## beta-Si3N4, Mn replacing Si, charge +1, spin 1, about Cs symmetry, nucleus: N with 1 Mn at 1.77 Å and 2 Si at 1.77 Å, 1.77 Å from the atom with the most spin
HSE06 results
isotropic part of the nitrogen-14 hyperfine tensor: -5.50 MHz
¹⁴N dipolar HFCC A_dip (A∥ = A_iso + 2A_dip): -1.67 MHz
¹⁴N NQCC: -1.57 MHz
EFG asymmetry (V_xx − V_yy)/V_zz: 0.89
Voronoi spin population of the atom: -0.004 electrons
local s-channel spin population (PAW-sphere projection): -0.004 electrons